{"formula": "In2Sn", "case": "(001) film, about 7 Å thick ({110} on the underlying tetragonal axes)", "xc": "PW91", "DOS within ~0.2 eV of EF [states/eV per atom]": 0.479}
{"formula": "1T-TiSe2", "sg": "P-3m1", "xc": "DFT (PBE)", "DOS within ~0.2 eV of EF [states/eV per atom]": 0.309, "mean magnitude of the group velocity on the Fermi surface [10⁵ m/s]": 4.182}
{"formula": "SnHgN2", "sg": "R3m, #160", "xc": "DFT (PBEsol)", "DOS within ~0.2 eV of EF [states/eV per atom]": 0.244, "mean magnitude of the group velocity on the Fermi surface [10⁵ m/s]": 1.956}
{"formula": "Be2CaGe2(100) slab", "sg": "P4/nmm, #129", "case": "3.9 Å thick film", "xc": "RPBE+D3", "remark": "doubtful", "DOS within ~0.2 eV of EF [states/eV per atom]": 0.362}
{"formula": "Pt2CdZn", "case": "(110) film, about 8 Å thick, with In for the outermost Cd", "xc": "r2SCAN meta-GGA", "DOS within ~0.2 eV of EF [states/eV per atom]": 0.456}
{"formula": "Hf2MgN3I(110) slab", "sg": "P4/mmm, #123", "case": "11.2 Å thick film", "xc": "DFT (PBE)", "DOS within ~0.2 eV of EF [states/eV per atom]": 0.291}
{"formula": "NbTaC2(010) slab", "sg": "R-3m, #166", "case": "4.7 Å thick film", "xc": "DFT (PBEsol)", "DOS within ~0.2 eV of EF [states/eV per atom]": 0.592}
{"formula": "MnSnGe", "sg": "P4/nmm", "xc": "WC", "remark": "not the ground state", "DOS within ~0.2 eV of EF [states/eV per atom]": 0.671, "spin polarization P close to the Fermi level [%]": -30.82, "maximum local spin moment [μB]": 3.047}